Calculated properties

| Crystal | Space group | Functional | Remark | Alloy formation enthalpy from the C2/m parent compounds AlPSe3 and AlPS3 [meV per atom] |
|---|---|---|---|---|
| Al2P2Se5S | Cm, no. 8 | PBEsol+D3 | doubtful: it includes the strain energy of another functional's geometry | 29.28 |